DFT results

amorphous InGaZnO₄ cooled from the melt at 270 K/ps, O atom (bonded to 2 In and 1 Ga at 1.82 to 2.18 Å) (the lower in coupling of 2 such), quenched structure 3, no defects | DFT-r2SCAN (remark: such values missed their lab check; a learned potential made the glass) | ¹⁷O quadrupolar coupling constant C_Q 4.54 MHz | electric field gradient asymmetry parameter 0.27